First-principles data

monazite-type neodymium arsenate by r2SCAN meta-GGA => O 2p electron count per atom (filled states) 4.9, centroid of the occupied O 2p PDOS (E$_{VBM}$ = 0) -1.96 eV
CuPd$_{4}$LaSb$_{2}$ (R$\bar{3}$m, #166) by r2SCAN meta-GGA => Cu 3d electron count per atom (filled states) 9.8, barycentre of the filled part of the Cu 3d band referenced to the Fermi energy -2.27 eV, Sb 5s electron count per atom (filled states) 1.5, barycentre of the filled part of the Sb 5s band referenced to the Fermi energy -10.17 eV, Sb 5p electron count per atom (filled states) 3.5, barycentre of the filled part of the Sb 5p band referenced to the Fermi energy -3.79 eV
BaPbOS (Pca21) by r²SCAN+rVV10 => O 2p electron count per atom (filled states) 5.2, centroid of the occupied O 2p PDOS (E$_{VBM}$ = 0) -1.73 eV, S 3p electron count per atom (filled states) 4.9, centroid of the occupied S 3p PDOS (E$_{VBM}$ = 0) -1.59 eV
PtIr$_{5}$Ti$_{6}$ (C2/m, #12) by r2SCAN meta-GGA => Ti 3d electron count per atom (filled states) 2.8, barycentre of the filled part of the Ti 3d band referenced to the Fermi energy -2.70 eV, Ir 5d electron count per atom (filled states) 8.0, barycentre of the filled part of the Ir 5d band referenced to the Fermi energy -3.59 eV, Pt 5d electron count per atom (filled states) 8.9, barycentre of the filled part of the Pt 5d band referenced to the Fermi energy -4.50 eV